DFT results

Within PET-OMat-S (machine-learned potential), CoNi<sub>2</sub>GeAl<sub>2</sub> in #99 (uniaxially strained by +1.2% along [110]) is found to have a total energy per atom referenced to zero strain of 0.747 meV atom⁻¹ and a longitudinal stress in uniaxial tension (+) or compression (−) of 1.679 GPa.
ordered Hf<sub>0.25</sub>Ti<sub>0.75</sub>Si<sub>2</sub> in #21 (biaxially strained by +2% in the (001) plane) was studied in PET-MAD-S 1.6 (machine-learned potential), where its total energy per atom referenced to zero strain equals 10.52 meV atom⁻¹ and its average in-plane stress (tensile positive) equals 5.603 GPa.
ZrO2 in P42/nmc (+3.6% uniaxial strain along [110], other dimensions held) was studied in MACE-MPA-0 (machine-learned potential), where its total energy per atom referenced to zero strain equals 19.07 meV atom⁻¹ and its longitudinal stress in uniaxial tension (+) or compression (−) equals 14.10 GPa.
Within PET-OMat-S (machine-learned potential), LiAlS2 in P3m1 (-3% biaxial strain in the (0001) plane) is found to have a total energy per atom referenced to zero strain of 13.74 meV atom⁻¹ and an average in-plane stress (tensile positive) of -3.728 GPa.
Within PET-OMat-S+D3(BJ) (machine-learned potential), α-Si<sub>3</sub>N<sub>4</sub> (uniaxially strained by +2.4% along [0001]) is found to have a total energy per atom referenced to zero strain of 7.080 meV atom⁻¹ and a longitudinal stress in uniaxial tension (+) or compression (−) of 9.050 GPa.
Within Stillinger-Weber (force field), Cd<sub>3</sub>Zn<sub>3</sub>S<sub>5</sub>Se in #156 (uniaxially strained by +3% along [11-20], zero transverse strain) is found to have a total energy per atom referenced to zero strain of 8.132 meV atom⁻¹ and a longitudinal stress in uniaxial tension (+) or compression (−) of 3.761 GPa.
ordered Ga<sub>0.5</sub>Al<sub>0.5</sub>As in #21 (biaxially strained by +1.5% in the (010) plane) was studied in GFN1-xTB (tight binding), where its total energy per atom referenced to zero strain equals 2.510 meV atom⁻¹ and its average in-plane stress (tensile positive) equals 1.146 GPa.
ordered Ge<sub>0.25</sub>Si<sub>0.75</sub>O<sub>2</sub> in #143 (uniaxially strained by +1.6% along [0001]) was studied in rigid-ion Morse (force field), where its total energy per atom referenced to zero strain equals 2.553 meV atom⁻¹ and its longitudinal stress in uniaxial tension (+) or compression (−) equals 2.927 GPa.
Within MEAM (force field), delta-TiN (biaxially strained by +1% in the (001) plane) is found to have a total energy per atom referenced to zero strain of 4.035 meV atom⁻¹ and an average in-plane stress (tensile positive) of 6.630 GPa.
ordered AlAs<sub>0.8</sub>Sb<sub>0.2</sub> in #119 (+1% biaxial strain in (001), no Poisson relaxation) was studied in PET-MAD-S 1.6 (machine-learned potential), where its total energy per atom referenced to zero strain equals 2.128 meV atom⁻¹ and its average in-plane stress (tensile positive) equals 1.384 GPa.
Within PET-OMat-S (machine-learned potential), T2-MgAl2C2 in P-3m1 (-2.4% biaxial strain in the (11-20) plane, other dimensions held) is found to have a total energy per atom referenced to zero strain of 14.25 meV atom⁻¹ and an average in-plane stress (tensile positive) of -8.676 GPa.
Within MACE-MPA-0+D3(BJ) (machine-learned potential), BaSrTi<sub>2</sub>O<sub>6</sub> in #123 (biaxially strained by -0.5% in the (110) plane) is found to have a total energy per atom referenced to zero strain of 0.733 meV atom⁻¹ and an average in-plane stress (tensile positive) of -1.917 GPa.
Within PBEsol, ordered CdS<sub>0.5</sub>Se<sub>0.5</sub> in #115 (uniaxially strained by +2% along [100]) is found to have a total energy per atom referenced to zero strain of 0.931 meV atom⁻¹ and a longitudinal stress in uniaxial tension (+) or compression (−) of 0.843 GPa.
Within MACE-MPA-0 (machine-learned potential), InAl3O6 in R3 (-1% biaxial strain in the (0001) plane) is found to have a total energy per atom referenced to zero strain of 2.906 meV atom⁻¹ and an average in-plane stress (tensile positive) of -4.880 GPa.
Sc2TaVO8 in I-4 (-2% biaxial strain in the (001) plane) was studied in MACE-MPA-0 (machine-learned potential), where its total energy per atom referenced to zero strain equals 10.64 meV atom⁻¹ and its average in-plane stress (tensile positive) equals -7.804 GPa.
SnSSe in #8 (biaxially strained by +1% in the (001) plane) was studied in PBE+D3(BJ), where its total energy per atom referenced to zero strain equals 0.995 meV atom⁻¹ and its average in-plane stress (tensile positive) equals 0.693 GPa.
ordered Sn<sub>0.125</sub>Ge<sub>0.125</sub>Si<sub>0.75</sub> in #38 (uniaxially strained by -0.8% along [010]) was studied in GFN1-xTB (tight binding), where its total energy per atom referenced to zero strain equals 0.458 meV atom⁻¹ and its longitudinal stress in uniaxial tension (+) or compression (−) equals -0.799 GPa.
LiSb<sub>2</sub> in #63 (+1.5% biaxial strain in (100), no Poisson relaxation) was studied in PET-OMat-S (machine-learned potential), where its total energy per atom referenced to zero strain equals 2.735 meV atom⁻¹ and its average in-plane stress (tensile positive) equals 1.119 GPa.
Within GFN1-xTB (tight binding), BiTe in #164 (biaxially strained by +1.2% in the (0001) plane) is found to have a total energy per atom referenced to zero strain of 1.381 meV atom⁻¹ and an average in-plane stress (tensile positive) of 0.584 GPa.
Pb2SeTe in P4/mmm (+0.75% uniaxial strain along [110]) was studied in PBE, where its total energy per atom referenced to zero strain equals 0.589 meV atom⁻¹ and its longitudinal stress in uniaxial tension (+) or compression (−) equals 0.770 GPa.
ScCu<sub>3</sub>In<sub>2</sub>O<sub>6</sub> in #12 (uniaxially strained by +1.5% along [010], zero transverse strain) was studied in SevenNet-l3i5 (machine-learned potential), where its total energy per atom referenced to zero strain equals 1.490 meV atom⁻¹ and its longitudinal stress in uniaxial tension (+) or compression (−) equals 2.269 GPa.
K2TeO3 in P-3 (-1.5% biaxial strain in the (0001) plane) was studied in PBEsol, where its total energy per atom referenced to zero strain equals 2.403 meV atom⁻¹ and its average in-plane stress (tensile positive) equals -1.141 GPa.
Within GFN1-xTB (tight binding), ordered Sn<sub>0.4</sub>Si<sub>0.6</sub> in #44 (biaxially strained by -1% in the (100) plane) is found to have a total energy per atom referenced to zero strain of 1.974 meV atom⁻¹ and an average in-plane stress (tensile positive) of -1.280 GPa.
HfTi3Si4 in Pm (+2.4% biaxial strain in the (001) plane, other dimensions held) was studied in PET-OMat-S (machine-learned potential), where its total energy per atom referenced to zero strain equals 18.78 meV atom⁻¹ and its average in-plane stress (tensile positive) equals 7.654 GPa.
ordered Ge<sub>0.1</sub>Si<sub>0.9</sub> in #160 (biaxially strained by -2.25% in the (0001) plane) was studied in GFN1-xTB (tight binding), where its total energy per atom referenced to zero strain equals 13.13 meV atom⁻¹ and its average in-plane stress (tensile positive) equals -4.351 GPa.
CoFe2 in Fmmm (-1% biaxial strain in the (001) plane) was studied in MACE-MPA-0 (machine-learned potential), where its total energy per atom referenced to zero strain equals 2.976 meV atom⁻¹ and its average in-plane stress (tensile positive) equals -4.136 GPa.
Within PET-OMat-S+D3(BJ) (machine-learned potential), CuAlCl<sub>2</sub>Br<sub>2</sub> in #8 (uniaxially strained by +1% along [010]) is found to have a total energy per atom referenced to zero strain of 0.483 meV atom⁻¹ and a longitudinal stress in uniaxial tension (+) or compression (−) of 0.662 GPa.
LiAg2Al in P4/mmm (+1.5% biaxial strain in the (001) plane) was studied in BLYP (remark: doubtful), where its total energy per atom referenced to zero strain equals 1.703 meV atom⁻¹.
Within EAM (force field), Ni2Al5 in I4/mmm (+1.2% uniaxial strain along [110]) is found to have a total energy per atom referenced to zero strain of 0.592 meV atom⁻¹ and a longitudinal stress in uniaxial tension (+) or compression (−) of 1.170 GPa.
MnBi in #194 (biaxially strained by -1.2% in the (0001) plane) was studied in PBEsol (remark: doubtful), where its total energy per atom referenced to zero strain equals 2.518 meV atom⁻¹.
ZrPtS<sub>4</sub> in #12 (biaxially strained by -0.75% in the (100) plane) was studied in PBE+D3(BJ), where its total energy per atom referenced to zero strain equals 1.057 meV atom⁻¹ and its average in-plane stress (tensile positive) equals -1.064 GPa.
Within SevenNet-l3i5 (machine-learned potential), NiAs-type CrTe (biaxially strained by +1.2% in the (11-20) plane) is found to have a total energy per atom referenced to zero strain of 1.379 meV atom⁻¹ and an average in-plane stress (tensile positive) of 0.784 GPa.